Simulation summary

formula  symmetry  method  remark  energy of mixing from Sc5Al3N8 and Sc5In3N8 in the Cmm2 structure [meV/atom]
Sc5AlIn2N8  P2  GGA-PBE  doubtful: it includes the strain energy of another functional's geometry  16.66